Crystal	Symmetry	System	Method	Maximum PM-phase persistent d-shell moment [μ_B]	Instantaneous d-shell moment (maximum over sites) [μ_B]
La1 O8 P2 Ti1	C2	N substituting for O (site 4 of 4), 1 in 32	PBEsol+DMFT	0.986	1.337
Ba1 La2 O6 Ru1	R-3	-	PBEsol+DMFT	1.735	2.098
C54 titanium disilicide	Fddd	-	PBEsol+DMFT	0.095	1.638
MnS2 (manganese disulfide)	Pm	neutral S-site vacancy (site 4 of 4), 24-atom cell	PBEsol+DMFT	2.931	3.236